Calculations on Ba3SbBr3 in Pm-3m with r²SCAN+rVV10 yield a density of 4.19 g/cm³, an energy above competing phases of 69 meV/atom and a cohesive energy of 4.06 eV/atom.
With r²SCAN+rVV10, we obtain for the sodium beryllium oxide NaBe4O4 in P-6m2 a magnetic moment of 0.00 μB/atom.
With r2SCAN, we obtain for the nickel osmium silicide NiOs3Si4 in R3 a density of 12.03 g/cm³, an energy above competing phases of 82 meV/atom, a cohesive energy of 6.31 eV/atom and a states at Fermi level of 0.57 per eV per atom.
Calculations on the copper cobalt fluoride CuCoF6 in P312 with HSE06 yield a theoretical least direct gap of 3.37 eV and a density of 4.47 g/cm³.